First-principles data

* antipolar orthorhombic (Pbca) Hf0.5Zr0.5O2 with Sr on 3.12% of the cation sites and compensating vacancies on 1.56% of the O sites, stress-free, one quasi-random Zr16Hf15SrO63 cell: HSE06 on r2SCAN+rVV10 geometries (remark: not checked against measurements) relative energy with respect to the ferroelectric Pca2_1 phase -10.9 meV per formula unit
* tetragonal polymorph of HfO$_{2}$ (P42/nmc) with 6.25% of its cations replaced by Sr, one cation plane normal to the polar phase's b axis being filled before the adjacent one is started, and 3.12% of its O sites left vacant to balance the charge, unstrained Hf$_{30}$Sr$_{2}$O$_{62}$ supercell: r2SCAN (remark: the same calculation in r2SCAN+rVV10 missed its lab check; the tetragonal cell is distorted, and is tetragonal only on average) relative energy with respect to the ferroelectric Pca2_1 phase -9.2 meV per formula unit
* (Gd, Si)-codoped HfO$_{2}$ in the antipolar Pbca structure (6.25% and 3.12% cation substitution, respectively, with compensating vacancies at 1.56% of O sites), fully relaxed, single Hf$_{29}$Gd$_{2}$SiO$_{63}$ SQS: LDA (remark: not checked against measurements) relative energy with respect to the ferroelectric Pca2_1 phase -13.6 meV per formula unit
* non-polar orthorhombic (Pbcn) Hf$_{0.5}$Zr$_{0.5}$O$_{2}$ with Ge on 3.12% of the cation sites and uncompensated vacancies on 1.56% of the O sites, fully relaxed, single Zr$_{16}$Hf$_{15}$GeO$_{63}$ SQS: HSE06 on r2SCAN+rVV10 geometries (remark: not checked against measurements) relative energy with respect to the ferroelectric Pca2_1 phase 33.9 meV per formula unit
* monoclinic HfO$_{2}$ of space group P21/c doped with Y (3.12% of cation sites) and Sc (3.12% of cation sites), compensated by vacancies on 1.56% of O sites, fully relaxed, single Hf$_{30}$YScO$_{63}$ SQS: HSE06 on r2SCAN+rVV10 geometries (remark: not checked against measurements) relative energy with respect to the ferroelectric Pca2_1 phase -64.7 meV per formula unit
* P21/c-phase Hf$_{0.25}$Zr$_{0.75}$O$_{2}$ with an uncompensated oxygen-vacancy concentration of 6.25% of oxygen sites, fully relaxed, single Zr$_{24}$Hf$_{8}$O$_{60}$ SQS: HSE06 on r2SCAN+rVV10 geometries (remark: not checked against measurements) relative energy with respect to the ferroelectric Pca2_1 phase -51.3 meV per formula unit
* tetragonal (P42/nmc) ZrO2 with Ge on 6.25% of the cation sites and uncompensated vacancies on 1.56% of the O sites, stress-free, one quasi-random Zr30Ge2O63 cell: r2SCAN (remark: the same calculation in r2SCAN+rVV10 missed its lab check) relative energy with respect to the ferroelectric Pca2_1 phase -13.9 meV per formula unit
* non-polar orthorhombic (Pbcn) HfO2 with La on 12.5% of the cation sites and Ta on 12.5% of the cation sites, stress-free, one quasi-random Hf24La4Ta4O64 cell: HSE06 on r2SCAN+rVV10 geometries (remark: not checked against measurements; the polar phase is strongly distorted) relative energy with respect to the ferroelectric Pca2_1 phase -25.2 meV per formula unit
* Y+Ta co-substituted ZrO$_{2}$ with the tetragonal P42/nmc structure (cation-site fractions: 3.12% Y, 3.12% Ta), fully relaxed, single Zr$_{30}$YTaO$_{64}$ SQS: LDA (remark: the same calculation in r2SCAN+rVV10 missed its lab check) relative energy with respect to the ferroelectric Pca2_1 phase 8.3 meV per formula unit
* antipolar orthorhombic Pbca HfO$_{2}$ with a cerium cation fraction of 3.12%, fully relaxed, single Hf$_{31}$CeO$_{64}$ SQS: LDA (remark: not checked against measurements) relative energy with respect to the ferroelectric Pca2_1 phase -16.9 meV per formula unit
* P42/nmc-phase HfO$_{2}$ with 6.25% Y and 3.12% Si cation substitution, compensated by vacancies on 1.56% of the O sites, fully relaxed, single Hf$_{29}$Y$_{2}$SiO$_{63}$ SQS: HSE06 on r2SCAN+rVV10 geometries (remark: the same calculation in r2SCAN+rVV10 missed its lab check) relative energy with respect to the ferroelectric Pca2_1 phase 5.6 meV per formula unit
* P42/nmc-phase HfO$_{2}$ with 12.5% Gd and 6.25% Ti cation substitution, compensated by vacancies on 3.12% of the O sites, fully relaxed, single Hf$_{26}$Gd$_{4}$Ti$_{2}$O$_{62}$ SQS: r2SCAN (remark: the same calculation in r2SCAN+rVV10 missed its lab check; the polar phase is strongly distorted; the tetragonal cell is distorted, and is tetragonal only on average; nearer to cubic than to tetragonal) relative energy with respect to the ferroelectric Pca2_1 phase -29.7 meV per formula unit